Computed values

| Formula | Case | Method | Remark | Result |
|---|---|---|---|---|
| a-In-Ga-Zn-O (In:Ga:Zn = 1:3:2) containing an H_i defect | 168-atom sample no. 1, Fermi level at the conduction band minimum, against ½H2 | DFT-HSE06 | a learned potential made the glass; not checked against measurements; includes a lasting rearrangement of the glass | formation energy of a hydroxyl with two nearby trapped electrons at the most stable site in charge state -1 -0.02 eV |
| interstitial H in amorphous In-Ga oxide (In:Ga = 1:1) | mean over samples, Fermi level at the conduction band minimum, against ½H2 | DFT-HSE06 | a learned potential made the glass; not checked against measurements | defect formation energy at the lowest-energy site, q = +1 -1.15 eV; lowest formation energy over sites at charge -1, considering only hydride configurations at -1 0.90 eV |
| oxygen vacancy in amorphous indium–gallium–zinc oxide (In:Ga:Zn atomic ratio 5:1:3) | 168-atom sample no. 1, Fermi level at the conduction band minimum, against ½O2 | HISS | a learned potential made the glass; not checked against measurements; corrected for the glass's own relaxation | defect formation energy at the lowest-energy site, q = +2 2.31 eV; defect formation energy at the lowest-energy site, q = 0 2.53 eV |
| a-In-Ga-Zn-O (In:Ga:Zn = 10:1:1) containing an H_i defect | 177-atom sample no. 7, Fermi level at the conduction band minimum, against ½H2 | DD-PBE0 | a learned potential made the glass; not checked against measurements; includes a lasting rearrangement of the glass | formation energy of a hydroxyl with two nearby trapped electrons at the most stable site in charge state -1 -0.49 eV |
| oxygen vacancy in amorphous indium–gallium–zinc oxide (In:Ga:Zn atomic ratio 4:1:1) | 174-atom sample no. 5, Fermi level at the conduction band minimum, against ½O2 | HISS | a learned potential made the glass; not checked against measurements; corrected for the glass's own relaxation | defect formation energy at the lowest-energy site, q = +2 2.69 eV |
| interstitial H in amorphous Ga-Zn-O with an Ga/Zn atomic ratio of 1/2 | 156-atom sample no. 1, Fermi level at the conduction band minimum, against ½H2 | DFT-r2SCAN | a learned potential made the glass; not checked against measurements | defect formation energy at the lowest-energy site, q = +1 -0.69 eV; lowest formation energy over sites at charge -1, considering only hydride configurations at -1 0.29 eV; formation energy of a hydroxyl with two nearby trapped electrons at the most stable site in charge state -1 0.32 eV |
| a-In-Ga-Zn-O (In:Ga:Zn = 1:2:1) containing an H_i defect | 171-atom sample no. 8, Fermi level at the conduction band minimum, against ½H2 | HSE06 (relaxed in HSE06) | a learned potential made the glass; not checked against measurements; includes a lasting rearrangement of the glass | formation energy of a hydroxyl with two nearby trapped electrons at the most stable site in charge state -1 -0.84 eV |
| hydrogen interstitial in a-InGaZnO4 | 168-atom sample no. 2, Fermi level at the conduction band minimum, against ½H2 | DD-PBE0 | a learned potential made the glass; not checked against measurements | defect formation energy at the lowest-energy site, q = +1 -0.51 eV; lowest formation energy over sites at charge -1, considering only hydride configurations at -1 0.28 eV; formation energy of a hydroxyl with two nearby trapped electrons at the most stable site in charge state -1 0.13 eV |
| an O vacancy in amorphous In-Ga oxide (In:Ga = 2:1) | 180-atom sample no. 8, Fermi level at the conduction band minimum, against ½O2 | HSE06 (relaxed in HSE06) | a learned potential made the glass; not checked against measurements | defect formation energy at the lowest-energy site, q = +2 1.02 eV; defect formation energy at the lowest-energy site, q = 0 2.20 eV |
| oxygen vacancy in amorphous indium–gallium–zinc oxide (In:Ga:Zn atomic ratio 2:1:3) | 162-atom sample no. 7, Fermi level at the conduction band minimum, against ½O2 | HSE06 (relaxed in HSE06) | a learned potential made the glass; not checked against measurements | defect formation energy at the lowest-energy site, q = +2 2.26 eV; defect formation energy at the lowest-energy site, q = 0 2.60 eV |
| interstitial H in amorphous In-Ga-Zn oxide (In:Ga:Zn = 2:1:2) | 161-atom sample no. 4, Fermi level at the conduction band minimum, against ½H2 | DFT-HSE06 | a learned potential made the glass; not checked against measurements; corrected for the glass's own relaxation | defect formation energy at the lowest-energy site, q = +1 -1.48 eV |
| oxygen vacancy in amorphous indium–gallium–zinc oxide (In:Ga:Zn atomic ratio 1:4:1) | 174-atom sample no. 8, Fermi level at the conduction band minimum, against ½O2 | HISS | a learned potential made the glass; not checked against measurements | defect formation energy at the lowest-energy site, q = +2 3.76 eV; defect formation energy at the lowest-energy site, q = 0 2.90 eV |